* amorphous In-Ga-Zn oxide (In:Ga:Zn = 1:1:2), Zn atom (bonded to 4 O; 2.10 Å from the defect) at an O vacancy (charge +2; the missing O was bonded to 1 Ga and 2 Zn; nearest metals Zn at 1.9 Å, Zn at 2.1 Å, Ga at 2.6 Å, Ga at 3.1 Å and Zn at 3.2 Å): r2SCAN (remark: not checked against measurements; a learned potential made the glass; without the cell's charged background, about 0.2 eV higher per unit of positive charge; with the core hole its sign may differ) ΔE_B(Zn 1s, initial state) with respect to the pristine-film Zn average 0.41 eV, Zn 1s binding energy shift without final-state effects, relative to the same atom in the absence of the defect 0.63 eV
* amorphous Ga-Zn oxide (Ga:Zn = 2:1), Zn atom (bonded to 4 O; 3.08 Å from the defect) at an O vacancy holding one H (charge -1; as H on metal; the missing O was bonded to 2 Ga and 1 Zn; nearest metals Ga at 1.4 Å, Zn at 1.5 Å, Ga at 2.1 Å, Zn at 3.1 Å and Ga at 3.3 Å): r2SCAN (remark: not checked against measurements; a learned potential made the glass; metals trap two of the electrons, and in HSE06 such forms are almost never as stable as charge +1; without the cell's charged background, about 0.2 eV higher per unit of positive charge; with the core hole its sign may differ) ΔE_B(Zn 1s, initial state) with respect to the pristine-film Zn average 0.13 eV, Zn 1s binding energy shift without final-state effects, relative to the same atom in the absence of the defect -0.01 eV
* a-InGaZnO (In:Ga:Zn = 1:3:6), Zn atom (bonded to 4 O; 3.54 Å from the defect) at interstitial H (charge -1; as H on metal; nearest metals Zn at 1.7 Å, In at 1.8 Å, In at 2.7 Å, Zn at 3.3 Å and In at 3.4 Å): r2SCAN (remark: not checked against measurements; a learned potential made the glass; usually not the lowest form at this charge; without the cell's charged background, about 0.2 eV higher per unit of positive charge; with the core hole its sign may differ) ΔE_B(Zn 1s, initial state) with respect to the pristine-film Zn average -0.21 eV, Zn 1s binding energy shift without final-state effects, relative to the same atom in the absence of the defect 0.05 eV
* amorphous ternary oxide containing indium and zinc in a mole ratio of 1 to 3, Zn atom (bonded to 4 O; 2.68 Å from the defect) at interstitial H (charge +1; as a hydroxyl; nearest metals Zn at 2.5 Å, Zn at 2.5 Å, Zn at 2.6 Å, Zn at 2.6 Å and Zn at 2.6 Å): r2SCAN (remark: not checked against measurements; a learned potential made the glass; includes a lasting rearrangement of the glass; without the cell's charged background, about 0.2 eV higher per unit of positive charge; with the core hole its sign may differ) ΔE_B(Zn 1s, initial state) with respect to the pristine-film Zn average -0.18 eV, Zn 1s binding energy shift without final-state effects, relative to the same atom in the absence of the defect 0.07 eV
* InGaZnO4 in a low-density amorphous state at 5.53 g/cm³, Zn atom (bonded to 4 O; 3.82 Å from the defect) at an O vacancy (charge +2; the missing O was bonded to 2 In and 1 Ga; nearest metals In at 2.2 Å, Ga at 2.3 Å, In at 2.4 Å, In at 3.3 Å and Ga at 3.6 Å): r2SCAN (remark: not checked against measurements; a learned potential made the glass; without the cell's charged background, about 0.2 eV higher per unit of positive charge; with the core hole its sign may differ) ΔE_B(Zn 1s, initial state) with respect to the pristine-film Zn average 0.05 eV, Zn 1s binding energy shift without final-state effects, relative to the same atom in the absence of the defect 0.11 eV
* a-InGaZnO (In:Ga:Zn = 1:1:4), Zn atom (bonded to 4 O; to 3 O without the defect; 3.88 Å from the defect) at an O vacancy holding one H (charge +1; as H on metal; the missing O was bonded to 4 Zn; nearest metals Zn at 2.0 Å, Zn at 2.0 Å, Zn at 2.0 Å, Zn at 3.0 Å and Zn at 3.4 Å): r2SCAN (remark: not checked against measurements; a learned potential made the glass; without the cell's charged background, about 0.2 eV higher per unit of positive charge; with the core hole its sign may differ) ΔE_B(Zn 1s, initial state) with respect to the pristine-film Zn average 0.60 eV, Zn 1s binding energy shift without final-state effects, relative to the same atom in the absence of the defect -0.52 eV
* a-InGaZnO (In:Ga:Zn = 2:3:1), Zn atom (bonded to 4 O; 3.79 Å from the defect) at an O vacancy (charge 0; the missing O was bonded to 1 In and 2 Ga; nearest metals In at 1.4 Å, Ga at 2.0 Å, Ga at 2.5 Å, Zn at 3.5 Å and Ga at 3.5 Å): r2SCAN (remark: not checked against measurements; a learned potential made the glass; with the core hole its sign may differ) ΔE_B(Zn 1s, initial state) with respect to the pristine-film Zn average 0.21 eV, Zn 1s binding energy shift without final-state effects, relative to the same atom in the absence of the defect -0.06 eV
* amorphous ternary oxide containing indium and zinc in a mole ratio of 1 to 5, Zn atom (bonded to 4 O; 2.94 Å from the defect) at an O vacancy (charge +2; the missing O was bonded to 4 Zn; nearest metals Zn at 1.9 Å, Zn at 2.0 Å, Zn at 2.1 Å, Zn at 2.5 Å and Zn at 2.9 Å): r2SCAN (remark: not checked against measurements; a learned potential made the glass; without the cell's charged background, about 0.2 eV higher per unit of positive charge; with the core hole its sign may differ) ΔE_B(Zn 1s, initial state) with respect to the pristine-film Zn average 0.16 eV, Zn 1s binding energy shift without final-state effects, relative to the same atom in the absence of the defect 0.14 eV
* a-InGaZnO (In:Ga:Zn = 3:1:1), Zn atom (bonded to 5 O; 3.35 Å from the defect) at an O vacancy (charge +2; the missing O was bonded to 2 In and 2 Zn; nearest metals In at 2.0 Å, Zn at 2.3 Å, Zn at 2.3 Å, In at 3.0 Å and Zn at 3.4 Å): r2SCAN (remark: not checked against measurements; a learned potential made the glass; includes a lasting rearrangement of the glass; without the cell's charged background, about 0.2 eV higher per unit of positive charge; with the core hole its sign may differ) ΔE_B(Zn 1s, initial state) with respect to the pristine-film Zn average 0.18 eV, Zn 1s binding energy shift without final-state effects, relative to the same atom in the absence of the defect 0.04 eV
* a-InGaZnO (In:Ga:Zn = 2:1:1), Zn atom (bonded to 4 O; to 5 O without the defect; 2.61 Å from the defect) at an O vacancy holding one H (charge +1; as H on metal; the missing O was bonded to 1 In, 1 Ga and 1 Zn; nearest metals Ga at 1.8 Å, In at 2.3 Å, Zn at 2.6 Å, Ga at 3.3 Å and Zn at 3.5 Å): r2SCAN (remark: not checked against measurements; a learned potential made the glass; without the cell's charged background, about 0.2 eV higher per unit of positive charge; with the core hole its sign may differ) ΔE_B(Zn 1s, initial state) with respect to the pristine-film Zn average 0.14 eV, Zn 1s binding energy shift without final-state effects, relative to the same atom in the absence of the defect 0.42 eV
* a-InGaZnO (In:Ga:Zn = 4:1:1), Zn atom (neighbours O at 1.89, 1.94, 1.97 and 2.03 Å; nearest metal Zn at 2.88 Å), defect-free, melt-quenched sample 2: r2SCAN (remark: not checked against measurements; a learned potential made the glass) ΔE_B(Zn 1s, initial state) with respect to the pristine-film Zn average -0.26 eV
* amorphous In-Ga-Zn oxide (In:Ga:Zn = 4:2:3), Zn atom (bonded to 5 O; 2.53 Å from the defect) at interstitial H (charge -1; as a hydroxyl; nearest metals In at 2.3 Å, In at 2.5 Å, Zn at 2.5 Å, In at 2.6 Å and In at 2.8 Å): r2SCAN (remark: not checked against measurements; a learned potential made the glass; metals trap two of the electrons, and in HSE06 such forms are almost never as stable as charge +1; without the cell's charged background, about 0.2 eV higher per unit of positive charge; with the core hole its sign may differ) ΔE_B(Zn 1s, initial state) with respect to the pristine-film Zn average -0.56 eV, Zn 1s binding energy shift without final-state effects, relative to the same atom in the absence of the defect 0.30 eV
* a-InGaZnO (In:Ga:Zn = 5:1:3), Zn atom (bonded to 4 O; 3.86 Å from the defect) at interstitial H (charge -1; as H on metal; nearest metals In at 1.8 Å, Zn at 1.9 Å, In at 2.7 Å, Zn at 2.8 Å and Zn at 3.6 Å): r2SCAN (remark: not checked against measurements; a learned potential made the glass; usually not the lowest form at this charge; without the cell's charged background, about 0.2 eV higher per unit of positive charge; with the core hole its sign may differ) ΔE_B(Zn 1s, initial state) with respect to the pristine-film Zn average -0.09 eV, Zn 1s binding energy shift without final-state effects, relative to the same atom in the absence of the defect -0.06 eV
* a-InGaZnO (In:Ga:Zn = 2:1:2), Zn atom (bonded to 3 O and 1 H; to 4 O without the defect; 1.72 Å from the defect) at an O vacancy holding one H (charge +1; as H on metal; the missing O was bonded to 1 In, 1 Ga and 1 Zn; nearest metals Ga at 1.6 Å, Zn at 2.0 Å, In at 2.4 Å, Zn at 3.5 Å and Zn at 3.7 Å): r2SCAN (remark: not checked against measurements; a learned potential made the glass; without the cell's charged background, about 0.2 eV higher per unit of positive charge; with the core hole its sign may differ) ΔE_B(Zn 1s, initial state) with respect to the pristine-film Zn average 0.94 eV, Zn 1s binding energy shift without final-state effects, relative to the same atom in the absence of the defect 0.98 eV
* amorphous ternary oxide containing indium and zinc in a mole ratio of 1 to 2, Zn atom (bonded to 4 O; 3.45 Å from the defect) at interstitial H (charge +1; as a hydroxyl; nearest metals Zn at 2.4 Å, Zn at 2.6 Å, Zn at 2.6 Å, In at 2.7 Å and In at 2.8 Å): r2SCAN (remark: not checked against measurements; a learned potential made the glass; without the cell's charged background, about 0.2 eV higher per unit of positive charge; with the core hole its sign may differ) ΔE_B(Zn 1s, initial state) with respect to the pristine-film Zn average 0.06 eV, Zn 1s binding energy shift without final-state effects, relative to the same atom in the absence of the defect 0.09 eV
* a-InGaZnO (In:Ga:Zn = 3:1:2), Zn atom (bonded to 4 O; 2.42 Å from the defect) at an O vacancy (charge +2; the missing O was bonded to 1 In, 1 Ga and 2 Zn; nearest metals Ga at 1.9 Å, In at 2.4 Å, Zn at 2.4 Å, Zn at 2.9 Å and Zn at 3.0 Å): r2SCAN (remark: not checked against measurements; a learned potential made the glass; includes a lasting rearrangement of the glass; without the cell's charged background, about 0.2 eV higher per unit of positive charge; with the core hole its sign may differ) ΔE_B(Zn 1s, initial state) with respect to the pristine-film Zn average 0.34 eV, Zn 1s binding energy shift without final-state effects, relative to the same atom in the absence of the defect 0.19 eV